DFT results

Q: What does r2SCAN + T-matrix and Boltzmann transport give for a Sc_C center in 3C-silicon carbide [F-43m] (+1 charge state, Sc relaxes to an interstitial-like position next to the vacated site, phonon scattering by free carriers not included) (remark: this method missed its lab check on dopants that give free carriers; the defect's scattering is probably a little low; may not be converged in the phonon mesh)?
A: The critical defect concentration for a 10% drop in κL at 300 K is 2.6e+18 cm⁻³ and the critical defect concentration for a 50% drop in κL at 300 K is 4.7e+19 cm⁻³.

Q: What does HSE06 (partly with r2SCAN force constants) + T-matrix and Boltzmann transport give for a Sc_Si center in diamond cubic silicon (Sc relaxes away from the ideal site, net defect charge +1, phonon scattering by carriers not included) (remark: the same calculation in r2SCAN missed its lab check on dopants that give free carriers; rough, as its electronic state depends on the k-points; rough, as it relaxed to another structure than r2SCAN's; that move may be an artifact of one k-point; rough, as its distortion may be an artifact of one k-point)?
A: The critical defect concentration for a 10% drop in κL at 300 K is 1.6e+18 cm⁻³ and the critical defect concentration for a 50% drop in κL at 300 K is 3e+19 cm⁻³.

Q: What does HSE06 (partly with r2SCAN force constants) + T-matrix and Boltzmann transport give for a Fe_i center in c-indium(III) oxide (defect charge +2, spin moment 4 μB, phonon-electron scattering not included) (remark: the same calculation in r2SCAN missed its lab check on dopants that give free carriers; the defect's scattering is probably a little low; leaves out scattering by the defect's spin or reorientation; may not be converged in the phonon mesh; rough, as an atom is too loosely held to be harmonic; rough, as it relaxed to another structure than r2SCAN's; that move may be an artifact of one k-point)?
A: The critical defect concentration for a 10% drop in κL at 300 K is 6.1e+18 cm⁻³ and the critical defect concentration for a 50% drop in κL at 300 K is 1.4e+20 cm⁻³.

Q: What does PBEsol (partly with r2SCAN force constants) + T-matrix and Boltzmann transport give for a Bi_Ge center in zinc-blende Ge0.5Si0.5 (ordered approximant, net defect charge +1 e, e-ph scattering omitted) (remark: the same calculation in r2SCAN missed its lab check on dopants that give free carriers; the real, disordered material conducts heat much less well)?
A: The critical defect concentration for a 10% drop in κL at 300 K is 9.8e+17 cm⁻³ and the critical defect concentration for a 50% drop in κL at 300 K is 4.2e+19 cm⁻³.

Q: What does HSE06 (partly with r2SCAN force constants) + T-matrix and Boltzmann transport give for an As_i center in w-aluminum nitride (q = -1, without phonon-carrier scattering, orientational average) (remark: the same calculation in r2SCAN missed its lab check on dopants that give free carriers; the defect's scattering is probably a little low; rough, as a distortion around the defect is nearly unstable)?
A: The critical defect concentration for a 10% drop in κL at 300 K is 9.9e+17 cm⁻³ and the critical defect concentration for a 50% drop in κL at 300 K is 1.8e+19 cm⁻³.

Task: estimate the HSE06 (partly with r2SCAN force constants) + T-matrix and Boltzmann transport result for As on In's site in zinc-blende InP [F-43m] (neutral) (remark: the same calculation in r2SCAN missed its lab check; from a small supercell, whose images affect the defect strongly).
Answer: critical defect concentration for a 10% drop in κL at 300 K 3.9e+17 cm⁻³ and critical defect concentration for a 50% drop in κL at 300 K 1.2e+19 cm⁻³

Q: What does HSE06 (partly with r2SCAN force constants) + T-matrix and Boltzmann transport give for Cl on P's site in zinc-blende BP [F-43m] (charge +2, no free-carrier scattering) (remark: the same calculation in r2SCAN missed its lab check on dopants that give free carriers; from a small supercell, whose images affect the defect strongly)?
A: The critical defect concentration for a 10% drop in κL at 300 K is 1.9e+18 cm⁻³ and the critical defect concentration for a 50% drop in κL at 300 K is 3.9e+19 cm⁻³.

Task: estimate the HSE06 (partly with r2SCAN force constants) + T-matrix and Boltzmann transport result for Sn on Ga's site in alpha-Ga2O3 [R-3c] (charge +1, no free-carrier scattering, averaged over directions) (remark: the same calculation in r2SCAN missed its lab check on dopants that give free carriers; the defect's scattering is probably a little low).
Answer: critical defect concentration for a 10% drop in κL at 300 K 3.4e+20 cm⁻³

Q: What does PBEsol (partly with r2SCAN force constants) + T-matrix and Boltzmann transport give for a Ge_Si center in β-silicon nitride [P6_3/m] (charge state 0, orientational average) (remark: the same calculation in r2SCAN missed its lab check; this method makes the pure crystal's conductivity far too high; a defect's relative effect may be much too large)?
A: The critical defect concentration for a 10% drop in κL at 300 K is 8.3e+18 cm⁻³ and the critical defect concentration for a 50% drop in κL at 300 K is 1.3e+20 cm⁻³.

Q: What does PBEsol (partly with r2SCAN force constants) + T-matrix and Boltzmann transport give for Ti on Ge's site in diamond-cubic Ge [Fd-3m] (neutral) (remark: the same calculation in r2SCAN missed its lab check; from a small supercell, whose images affect the defect strongly; the host's gap nearly or wholly closes in this functional)?
A: The critical defect concentration for a 10% drop in κL at 300 K is 4.9e+18 cm⁻³ and the critical defect concentration for a 50% drop in κL at 300 K is 1.1e+20 cm⁻³.

Q: What does PBEsol (partly with r2SCAN force constants) + T-matrix and Boltzmann transport give for a N_O center in α-aluminum oxide [R-3c] (q = +5, N relaxed off-site to a vacancy–interstitial-like geometry, no electron–phonon scattering, isotropic average) (remark: the same calculation in r2SCAN missed its lab check on dopants that give free carriers; the defect's scattering is probably a little low)?
A: The critical defect concentration for a 10% drop in κL at 300 K is 1.5e+19 cm⁻³ and the critical defect concentration for a 50% drop in κL at 300 K is 2.3e+20 cm⁻³.

Q: What does HSE06 (partly with r2SCAN force constants) + T-matrix and Boltzmann transport give for a Sc_Ga center in ZB gallium arsenide (charge state q = 0) (remark: the same calculation in r2SCAN missed its lab check; from a small supercell, whose images affect the defect strongly)?
A: The critical defect concentration for a 10% drop in κL at 300 K is 1e+19 cm⁻³ and the critical defect concentration for a 50% drop in κL at 300 K is 1.8e+20 cm⁻³.

Task: estimate the HSE06 (partly with r2SCAN force constants) + T-matrix and Boltzmann transport result for an Y_Al center in zinc-blende aluminum phosphide [F-43m] (charge state q = 0) (remark: the same calculation in r2SCAN missed its lab check; from a small supercell, whose images affect the defect strongly).
Answer: critical defect concentration for a 10% drop in κL at 300 K 2.1e+18 cm⁻³ and critical defect concentration for a 50% drop in κL at 300 K 5.8e+19 cm⁻³

Task: estimate the HSE06 (partly with r2SCAN force constants) + T-matrix and Boltzmann transport result for gallium vacancies in indium gallium zinc oxide (ZnInGaO4) [R3m] (ordered cell, q = -3, no phonon-electron scattering, isotropic average) (remark: the same calculation in r2SCAN missed its lab check on dopants that give free carriers; the defect's scattering is probably a little low; the real, disordered material conducts heat much less well; a lower structure may have been missed; this charge state may not be the stable one).
Answer: critical defect concentration for a 10% drop in κL at 300 K 2e+19 cm⁻³ and critical defect concentration for a 50% drop in κL at 300 K 3.4e+20 cm⁻³

Q: What does PBEsol (partly with r2SCAN force constants) + T-matrix and Boltzmann transport give for a Mg_i center in carbon (C) [Fd-3m] (defects of charge +2, ignoring scattering from mobile carriers) (remark: the same calculation in r2SCAN missed its lab check on dopants that give free carriers; from a small supercell, whose images affect the defect strongly)?
A: The critical defect concentration for a 10% drop in κL at 300 K is 1.3e+18 cm⁻³ and the critical defect concentration for a 50% drop in κL at 300 K is 1.7e+19 cm⁻³.

Q: What does HSE06 (partly with r2SCAN force constants) + T-matrix and Boltzmann transport give for a La_Ga center in 3C-gallium phosphide (charge state q = 0) (remark: the same calculation in r2SCAN missed its lab check; from a small supercell, whose images affect the defect strongly)?
A: The critical defect concentration for a 10% drop in κL at 300 K is 1.4e+18 cm⁻³ and the critical defect concentration for a 50% drop in κL at 300 K is 2.1e+19 cm⁻³.

Task: estimate the HSE06 (partly with r2SCAN force constants) + T-matrix and Boltzmann transport result for a B_Al center in zinc-blende aluminum arsenide [F-43m] (charge state q = 0) (remark: the same calculation in r2SCAN missed its lab check).
Answer: critical defect concentration for a 10% drop in κL at 300 K 8.5e+18 cm⁻³ and critical defect concentration for a 50% drop in κL at 300 K 1.4e+20 cm⁻³

Task: estimate the r2SCAN + T-matrix and Boltzmann transport result for Sn on In's site in zinc-blende InAs [F-43m] (charge +1, no free-carrier scattering) (remark: this method missed its lab check on dopants that give free carriers; the defect's scattering is probably a little low; the host's gap nearly or wholly closes in this functional).
Answer: critical defect concentration for a 10% drop in κL at 300 K 1.2e+20 cm⁻³

Q: What does HSE06 (partly with r2SCAN force constants) + T-matrix and Boltzmann transport give for Zn on B's site in BN [F-43m] (charge -1, no free-carrier scattering) (remark: the same calculation in r2SCAN missed its lab check on dopants that give free carriers; the defect's scattering is probably a little low)?
A: The critical defect concentration for a 10% drop in κL at 300 K is 3.1e+18 cm⁻³ and the critical defect concentration for a 50% drop in κL at 300 K is 6.1e+19 cm⁻³.

Q: What does r2SCAN + T-matrix and Boltzmann transport give for interstitial N in cubic BAs [F-43m] (charge +1, no free-carrier scattering) (remark: this method missed its lab check on dopants that give free carriers; rough, as an atom is too loosely held to be harmonic)?
A: The critical defect concentration for a 10% drop in κL at 300 K is 5.1e+17 cm⁻³ and the critical defect concentration for a 50% drop in κL at 300 K is 5.3e+18 cm⁻³.

Q: What does PBEsol (partly with r2SCAN force constants) + T-matrix and Boltzmann transport give for a K_Mg center in rock-salt magnesium oxide (defects of charge -1, ignoring scattering from mobile carriers) (remark: the same calculation in r2SCAN missed its lab check on dopants that give free carriers; the defect's scattering is probably a little low)?
A: The critical defect concentration for a 10% drop in κL at 300 K is 3.5e+19 cm⁻³ and the critical defect concentration for a 50% drop in κL at 300 K is 6.8e+20 cm⁻³.